Computed values

Q: What does r²SCAN give for SrCuSi (#198)?
A: The density is 4.49 g/cm³, the energy above competing phases is 46 meV/atom, the cohesive energy is 3.82 eV/atom and the states at Fermi level is 0.36 per eV per atom.

Task: estimate the r²SCAN result for Sr$_6$PbGeO$_2$ (#63).
Answer: density 5.22 g/cm³, energy above competing phases 9 meV/atom and cohesive energy 3.93 eV/atom

Task: estimate the r²SCAN+rVV10 result for NaZrAl$_4$Si (#129) (non-spin-polarized).
Answer: density 3.20 g/cm³, cohesive energy 4.10 eV/atom and states at Fermi level 0.296 per eV per atom

Task: estimate the r²SCAN result for RbGa$_2$TiSbO$_8$ (#84).
Answer: density 5.56 g/cm³, energy above competing phases 18 meV/atom and cohesive energy 5.03 eV/atom

Task: estimate the r²SCAN result for Er$_{20}$Ru$_5$RhPt$_{54}$ (#79).
Answer: density 18.00 g/cm³, energy above competing phases 59 meV/atom and states at Fermi level 0.73 per eV per atom

Task: estimate the r²SCAN result for BeHf$_5$N$_3$ (#156).
Answer: density 12.59 g/cm³, energy above competing phases 81 meV/atom, cohesive energy 6.86 eV/atom and states at Fermi level 0.24 per eV per atom

Q: What does r²SCAN+rVV10 give for RbNaO (#166)?
A: The density is 3.41 g/cm³, the energy above competing phases is 62 meV/atom and the cohesive energy is 2.81 eV/atom.

Q: What does r²SCAN+rVV10 give for Ga$_2$Ge$_2$AsTe (#164)?
A: The density is 5.36 g/cm³, the energy above competing phases is 45 meV/atom and the cohesive energy is 3.53 eV/atom.

Q: What does r²SCAN give for Sc$_2$ZrTaOs$_3$Ir (#25)?
A: The density is 14.09 g/cm³, the cohesive energy is 7.35 eV/atom and the states at Fermi level is 0.134 per eV per atom.

Q: What does r²SCAN give for Ag3SiH2I3 (P21/m)?
A: The density is 4.80 g/cm³, the energy above competing phases is 64 meV/atom and the cohesive energy is 2.55 eV/atom.

Q: What does r²SCAN give for SrPt (#225)?
A: The density is 8.22 g/cm³, the energy above competing phases is 212 meV/atom and the cohesive energy is 4.42 eV/atom.

Q: What does r²SCAN+rVV10 give for CaBi$_4$O$_9$ (#147)?
A: The density is 7.82 g/cm³, the energy above competing phases is 189 meV/atom and the cohesive energy is 4.03 eV/atom.

Task: estimate the r²SCAN result for PtCu$_2$Ag$_5$ (#123).
Answer: density 11.48 g/cm³, energy above competing phases 106 meV/atom, cohesive energy 3.43 eV/atom and states at Fermi level 0.23 per eV per atom

Q: What does r²SCAN+rVV10 give for Ga2Te3 (Cc)?
A: The density is 5.56 g/cm³, the energy above competing phases is -4 meV/atom and the cohesive energy is 3.10 eV/atom.
Measurements on Ga2Te3 (F-43m) find a cohesive energy of 3.04 eV per atom (heats of formation). Measurements on Ga2Te3 (sphalerite, F-43m) find a density of 5.75 g/cm³.

Task: estimate the r²SCAN+rVV10 result for ordered PtTe$_{1.5}$S$_{0.5}$ (#186).
Answer: density 9.42 g/cm³, energy above competing phases 83 meV/atom, cohesive energy 4.15 eV/atom and states at Fermi level 0.40 per eV per atom

Q: What does r²SCAN+rVV10 give for Na$_2$SiTeSe$_2$ (#36)?
A: The density is 3.29 g/cm³, the energy above competing phases is 90 meV/atom and the cohesive energy is 3.31 eV/atom.